DFT results

compound; method; remark; Ev(MgPSe₃) - Ev(MoS₂) [eV]
1L-MoS₂/1L-MgPSe₃; r2SCAN+rVV10 with HSE06 band edges; this method failed a lab check: barrier for holes; -0.366